Simulation summary

Formula & Case & Theory & Remark & Result \\
\hline
the aqueous cleavage of the Si-Br bond of SiH3-Br by acid hydrolysis with H3O⁺ & 3 further explicit waters, etchant at 1 mol/L, associative path & r2SCAN-D4/SMD//B3LYP-D4 & this method missed its lab check; the change with temperature is unreliable; rough, as its top isn't a saddle; probably too high, as the hydronium must stay beside the bond & log10 of the Eyring rate per bond in s⁻¹ (80 °C, 1 mol/L of etchant) 3.6; log10 of the Eyring rate per bond in s⁻¹ (160 °C, 1 mol/L of etchant) 4.0 \\
Si nitride Si-N scission by HF (Si(OH)F$_{2}$-NHSiH$_{3}$ cluster, aqueous phase) & 3 further explicit waters, etchant at 1 mol/L, associative path & DLPNO-CCSD(T)/CBS//B3LYP-D4 plus ωB97M-V/SMD solvation & this method missed its lab check; the change with temperature is unreliable; ωB97M-V's Si-N barriers are far below those from measured etch rates & log10 of the Eyring rate per bond in s⁻¹ (80 °C, 1 mol/L of etchant) 4.7 \\
aqueous cleavage of the In-O bond of In(OH)2(H2O)-OSn(OH)3 (a cluster model of an oxide of In, Ga, Zn or Sn, such as IGZO or ITO) by HF2⁻ & 3 further explicit waters, etchant at 1 mol/L, a path on which the metal first binds the new group & ωB97M-V/C-PCM//B3LYP-D4 & this method missed its lab check; the change with temperature is unreliable; rough, as its top isn't a saddle; the metal has fewer neighbors than in many solids, so may react far more easily than its film; the metal may hold too few waters; ωB97M-V's barriers on metals are below measured ones; forms with a further bridge, which can be much lower, were left out & log10 of the Eyring rate per bond in s⁻¹ (80 °C, 1 mol/L of etchant) 7.2 \\
Si-C bond oxidation by H$_{2}$O$_{2}$(aq) (low-k organosilicate, cluster model Si(OSiH$_{3}$)$_{3}$-CH$_{3}$) & 3 further explicit waters, etchant at 1 mol/L, multistep oxidation & ωB97M-V/C-PCM//B3LYP-D4 & this method missed its lab check; the change with temperature is unreliable; probably too high, as this functional overestimates saddles with a long O-O bond & log10 of the Eyring rate per bond in s⁻¹ (80 °C, 1 mol/L of etchant) -15.4 \\